{"compound": "Ga2Ge2O7", "space_group": "Fd-3m", "method": "GGA-PBEsol", "extraordinary minus ordinary refractive index": 0.000}
{"compound": "Ge2MgO6Zn", "space_group": "R3", "method": "GGA-PBEsol", "extraordinary minus ordinary refractive index": -0.064}
{"compound": "HgI4Li2", "space_group": "I-42m", "system": "at 0.5 GPa", "method": "GGA-PBEsol", "remark": "doubtful: two programs disagree under PBEsol", "extraordinary minus ordinary refractive index": -0.036}
{"compound": "BeMg2S4Zn", "space_group": "R3m", "method": "GGA-PBEsol", "extraordinary minus ordinary refractive index": -0.022}
{"compound": "Al2AsP", "space_group": "R3m", "method": "GGA-PBEsol", "extraordinary minus ordinary refractive index": -0.002}
{"compound": "Cl6CsV", "space_group": "F-43m", "method": "EV93", "extraordinary minus ordinary refractive index": 0.000}
{"compound": "Ca5Mg3Si4", "space_group": "P-43m", "method": "GGA-PBEsol", "extraordinary minus ordinary refractive index": 0.000}
{"compound": "RbNaTeI6", "space_group": "P312", "method": "r²SCAN", "remark": "doubtful: two programs disagree under PBEsol", "extraordinary minus ordinary refractive index": -0.129}
{"compound": "Hg3PbSe4", "space_group": "P-43m", "method": "GAM", "extraordinary minus ordinary refractive index": 0.000}
{"compound": "LaO8TaTi2", "space_group": "I-4m2", "method": "GGA-PBEsol", "extraordinary minus ordinary refractive index": 0.209}
{"compound": "HgMg3Te4", "space_group": "P-43m", "method": "DFT-LDA", "extraordinary minus ordinary refractive index": 0.000}
{"compound": "Cl4CuY", "space_group": "I-4", "method": "r²SCAN", "remark": "doubtful: two programs disagree under PBEsol", "extraordinary minus ordinary refractive index": 0.063}
{"compound": "AlInS4Zn", "space_group": "I-4", "method": "GGA-PBEsol", "extraordinary minus ordinary refractive index": 0.003}
{"compound": "InKMo2O8", "space_group": "P-3m1", "method": "GGA-PBEsol", "remark": "doubtful: two programs disagree under PBEsol", "extraordinary minus ordinary refractive index": -0.067}
{"compound": "AgSe2Y", "space_group": "P3m1", "method": "r²SCAN", "remark": "doubtful: two programs disagree under PBEsol", "extraordinary minus ordinary refractive index": -0.035}